When a neutral Sn vacancy (site 4 of 4) in ordered Si$_{0.5}$Sn$_{0.5}$ (#156) (in the tin-rich limit, using a cell of 32 atoms) is calculated with hybrid DFT (HSE06) (remark: doubtful: it includes the strain energy of another functional's geometry), the formation energy E$_{f}$ is 3.7 eV.
When a neutral Sb vacancy (next to 6 In and 2 Sb) in In6AsSb5 (Amm2) (24-atom cell, from the pure elements) is calculated with DFT (PBEsol), the formation energy E$_{f}$ is 0.8 eV.
We ran hybrid DFT (HSE06) on a neutral native S interstitial in Ba$_{2}$S (#129) (in the barium-rich limit, using a cell of 24 atoms) (remark: doubtful: it includes the strain energy of another functional's geometry) and found that its formation energy E$_{f}$ is 0.0 eV.
When a neutral Sn vacancy in Pd9AgSn2 (P4/mmm) (24-atom cell, from the pure elements) is calculated with optPBE-vdW (remark: doubtful: it includes the strain energy of another functional's geometry), the formation energy E$_{f}$ is 2.8 eV.
We ran r²SCAN+SOC on a neutral B interstitial in ScPd14Zn (P4/mmm) (32-atom cell, from the pure elements) (remark: doubtful: it includes the strain energy of another functional's geometry) and found that its formation energy E$_{f}$ is -1.0 eV.
When a neutral Ir antisite on the Y site (next to 2 Fe, 10 Ga, 3 Ir and 2 Y) in FeGa$_{4}$IrY$_{2}$ (#38) (32-atom cell, μ$_{i}$ = μ$_{i}$(pure element)) is calculated with DFT (PBEsol) (remark: not the ground state), the formation energy E$_{f}$ is 2.6 eV.
When neutral B at an interstitial site in AuNb$_{7}$ (#123) (in the gold-rich limit, using a cell of 32 atoms) is calculated with rMS-RPBEl (remark: doubtful: it includes the strain energy of another functional's geometry), the formation energy E$_{f}$ is 0.6 eV.
When a neutral Ni vacancy in Ni$_{2}$P$_{2}$U (#139) (25-atom cell, μ$_{i}$ = μ$_{i}$(pure element)) is calculated with PET-OMat-S (machine-learned potential), the formation energy E$_{f}$ is 0.8 eV.
We ran rev-vdW-DF2 on a neutral C vacancy in CNb$_{2}$P (#194) (32-atom cell, μ$_{i}$ = μ$_{i}$(pure element)) (remark: doubtful: it includes the strain energy of another functional's geometry) and found that its formation energy E$_{f}$ is 1.5 eV.
We ran DFT (PBEsol) on a neutral Si antisite on the Au site in AuC$_{2}$SiV$_{4}$ (#187) (32-atom cell, μ$_{i}$ = μ$_{i}$(pure element)) and found that its formation energy E$_{f}$ is -0.3 eV.
We ran rVV10 on a neutral O vacancy (next to 1 Cd, 2 Sn and 1 Zn) in Cd$_{2}$O$_{6}$Sn$_{3}$Zn (#8) (24-atom cell, μ$_{i}$ = μ$_{i}$(pure element)) (remark: doubtful: it relaxed to a cell whose proportions differ from the given one's by over 8%) and found that its formation energy E$_{f}$ is 3.1 eV.
We ran PET-OMat-S (machine-learned potential) on the point defect V_Co⁰ in Co2CeP2 (I4/mmm) (25-atom supercell, elemental reference states) and found that its formation energy E$_{f}$ is 0.8 eV.